compound  case  functional  remark  result
the gas-phase protolysis SiH2I2 + HI → SiHI3 + H2  -  transition-state theory with Eckart tunneling on PW6B95-D3(BJ)//ωB97X-D3(BJ)  the same calculation in ωB97M-V missed its lab check on rates  log₁₀[k∞(100 °C)/(cm³ molec⁻¹ s⁻¹)] -33.7; log₁₀[k∞(200 °C)/(cm³ molec⁻¹ s⁻¹)] -29.3; log₁₀[k∞(300 °C)/(cm³ molec⁻¹ s⁻¹)] -26.4; log₁₀[k∞(400 °C)/(cm³ molec⁻¹ s⁻¹)] -24.3
wurtzite CdS  Ag(Cd)  DD-RSH-CAM  a charge may not be stable; a lower state may be missing; this method missed its lab check on levels  ZPL of the conduction-band-to-defect transition (initial charge state 0) 2.01 eV; lattice relaxation energy for electron capture by the 0 charge state 0.28 eV; mean phonon energy of the q → q − 1 electron-capture transition with q = 0 30 meV; HR factor S, lower limit (e⁻ capture, charge state 0) 9.5; classical energy barrier to non-radiative electron capture by the defect in charge state 0 2.63 eV; peak emission energy Eem for electron capture at charge 0 (if radiative) 1.73 eV
missing O atom with N added, near the boundary of amorphous HfO2 on amorphous In3GaZn2O8  2.9 Å into the amorphous In3GaZn2O8 from interface 1  HSE06 hybrid DFT  one site in one model; this method missed its lab check  isotropic part of the 14N hyperfine tensor at the atom with the largest spin, charge state +3 22.5 MHz
reaction CH3* + O* → CH2* + OH* on the Ni(111) surface  -  RPBE//rev-vdW-DF2  -  reaction barrier referenced to the separately adsorbed reactants 1.34 eV
2H polytype of WS2 (P63/mmc) with bromine replacing 6.25% of the sulfur (2.3×10²¹ dopant atoms per cm³)  bulk layered crystal, periodic array of neutral dopants, at the undoped r2SCAN+rVV10 lattice, no spin-orbit coupling  HSE06 on r²SCAN+rVV10 geometries  this method missed its lab check; the sampled k-points may miss some valleys  m*_opt (undoped host + jellium, same electron concentration) 0.582 m0; bare free-carrier plasmon energy of the impurity-free host with the same number of added electrons in jellium 2.33 eV
pair of neutral Mn and Zn atoms in vacuum  lowest electronic state found, head-on collision, by centre-of-mass energy  scalar-relativistic r²SCAN  not checked against measurements  r_min(E = 1 eV) 2.072 Å; r_min(E = 3 eV) 1.811 Å; r_min(E = 10 eV) 1.520 Å; r_min(E = 30 eV) 1.250 Å; r_min(E = 100 eV) 0.973 Å; r_min(E = 300 eV) 0.739 Å
aqueous cleavage of the Si-O bond of Si(OH)2-O in the ring Si(OH)2O(Si(OH)2O)3 (a cluster model of SiO2) by acid hydrolysis with H3O⁺  3 further explicit waters, etchant at 1 mol/L, associative path  PBE0-D3(BJ)/SMD//B3LYP-D4  this method missed its lab check; probably too high, as the hydronium must stay beside the bond  Gibbs free energy barrier at 25 °C (largest rise from the reactants or any preceding minimum) 84.1 kJ mol⁻¹; log10(k_Eyring/s⁻¹) per bond at 25 °C with 1 mol/L etchant -1.9
third intermediate in the aqueous cleavage of the Si-O bond of SiF3-OB(OH)3⁻ (a cluster model of borosilicate glass) by F⁻  3 further explicit waters, etchant at 1 mol/L, associative path; at this point: adduct  ωB97M-V/SMD//B3LYP-D4  continuum solvation is poor at so high a charge  Si-O Wiberg bond order (bond to the leaving group) 0.41; partial charge on the central Si from IAO population analysis 1.96 e; charge of the departing O atom in the intrinsic atomic orbital basis -0.74 e
amorphous gallium zinc oxide with an atomic Ga:Zn ratio of 1:1  O atom (neighbours Ga at 1.84 Å (which has 4 O), Zn at 1.86 Å (3 O), Zn at 1.87 Å (4 O); 2.8 Å from the defect) at interstitial H (charge 0; as H on metal; nearest metals Zn at 1.8 Å, Zn at 1.9 Å, Zn at 3.0 Å, Ga at 3.2 Å and Zn at 3.3 Å)  HSE06 on r²SCAN geometries  a learned potential made the glass; the structure isn't a minimum in HSE06; this form is never the stable one in HSE06  contact hyperfine parameter for O-17 -10.9 MHz; principal ¹⁷O hyperfine coupling constant of smallest magnitude 4.3 MHz; intermediate-magnitude principal value of the ¹⁷O hyperfine tensor 4.4 MHz; oxygen-17 principal hyperfine parameter A of largest magnitude -41.4 MHz
gas-phase dissociative electron attachment e⁻ + Hf(CF3)(OMe)3 → Hf(CF3)(OMe)2⁻ + OCH3  -  B2GP-PLYP-D3(BJ)//ωB97X-D3(BJ)  not checked against measurements  thermochemical threshold Eth(0 K) 4.75 eV
amorphous In-Ga-Zn oxide (In:Ga:Zn = 1:1:2)  Ga atom (bonded to 4 O; 2.45 Å from the defect) at interstitial H (charge -1; as a hydroxyl; nearest metals Ga at 2.5 Å, Zn at 2.8 Å, In at 2.9 Å, Ga at 3.0 Å and Zn at 3.3 Å)  LAK on r²SCAN geometries  such values missed their lab check; a learned potential made the glass; metals trap two of the electrons, and in HSE06 such forms are almost never as stable as charge +1; includes a lasting rearrangement of the glass  ⁷¹Ga quadrupolar coupling constant C_Q -16.1 MHz
amorphous Ta2O5 surface bearing 4.7 OH groups per nm²  reaction O-H* + Ru(acac)3 → O-Ru(acac)2* + Hacac (Ru(acac)3 = tris(acetylacetonato)ruthenium), 1.27 nm² cell  rev-vdW-DF2//r²SCAN+rVV10  r2SCAN+rVV10 missed its lab check on barriers; crowded by its periodic images; one patch of a glass that a learned potential made; the slab has a lower form  ΔE‡ (from the adsorbed state) 1.65 eV; ETS relative to the separated reactants -0.03 eV
the gas-phase ion-pair formation e⁻ + Si(GeH3)F3 → Si(GeH3)F2⁺ + F⁻ + e⁻  -  B2GP-PLYP-D3(BJ)//ωB97X-D3(BJ)  not checked against measurements  thermochemical threshold Eth(0 K) 10.79 eV
the Σ7 (312) twin boundary in B20 CoSi  -  DFT (PBEsol)  not checked against measurements  interfacial work of separation 4.22 J m⁻²
the gas-phase dissociative electron attachment e⁻ + GeMe3Br → GeMe2Br + CH3⁻  -  B2GP-PLYP-D3(BJ)//ωB97X-D3(BJ)  not checked against measurements  thermochemical threshold Eth(0 K) 3.39 eV
4H-CSi  Ge(Si), 4H polytype, hexagonal (h) Si site, neutral, averaged over directions  r²SCAN + T-matrix and Boltzmann transport  this method missed its lab check  lattice thermal conductivity κL (300 K, 1e17 defects/cm³) 428 W/m-K; lattice thermal conductivity at 300 K for a defect concentration of 1 × 10¹⁸ cm⁻³ 419 W/m-K; lattice thermal conductivity κl (300 K, 1e19 defects/cm³) 363 W/m-K; κ_latt(300 K) at a defect concentration of 1×10²⁰ cm⁻³ 223 W/m-K; kL (300 K, defect conc. 1e21 cm⁻³) 99.9 W/m-K